When LaY3Hf4O14 [No. 166] (ε_biax = -1% in the (0001) plane) is calculated with vdW-DF2 (remark: doubtful), the hole mass (harmonic mean over directions) is 0.800 m_e. When PtIrGeSi [No. 6] (ε_biax = +0.75% in the (010) plane) is calculated with rev-vdW-DF2, the computed band gap is 0.00 eV. We ran r²SCAN on PtNi7 [No. 187] and found that its magnetic moment is 0.70 μB per atom. When CuAu-ordered CuInS2 [P-4m2] (+1.6% biaxial strain in the (001) plane, other dimensions held) is calculated with PBE0, the computed band gap is 1.16 eV. Measurements on unstrained CuInS2 (chalcopyrite, I-42d) find a band gap of 1.55 eV. When Ti2HfMoSe8 [No. 8] is calculated with r2SCAN+rVV10, the density of states within about 0.4 eV of the Fermi level is 0.424 states/eV per atom. When Ca2CrVO6 [C2/m] is calculated with MACE-MPA-0+D3(BJ) (machine-learned potential), the lowest optical phonon at the zone centre (negative if imaginary) is 77.54 cm⁻¹. When V2ReS3Se3 [No. 8] is calculated with SOGGA (remark: doubtful: it includes the strain energy of another functional's geometry), the formation energy is -0.78 eV per atom. When AgFeClBr3 [No. 1] is calculated with N12 (remark: doubtful: it includes the strain energy of another functional's geometry), the formation energy is -0.42 eV per atom. We ran r2SCAN+rVV10 on MnP-type MoAs [No. 62] and found that its density of states within about 0.2 eV of the Fermi level is 0.528 states/eV per atom. We ran PET-MAD-S 1.6 (machine-learned potential) on Ga13P2 [R-3m] and found that its elastic constant C44 is 18.18 GPa, its Poisson's ratio (Hill average) is 0.305, its longitudinal speed of sound in a polycrystal is 4.200 km/s, its transverse speed of sound in a polycrystal is 2.226 km/s and its elastic Debye temperature is 260.8 K. When V2MoSi5C8 [No. 160] is calculated with BEEF-vdW, the density of states within about 0.4 eV of the Fermi level is 0.386 states/eV per atom. We ran LDA on Cs3ClBr2 [P-3m1] and found that its shear modulus (Hill average) is 6.86 GPa, its Young's modulus (Hill average) is 18.21 GPa, its elastic constant C11 is 26.73 GPa, its elastic constant C12 is 10.17 GPa and its elastic constant C13 is 15.60 GPa.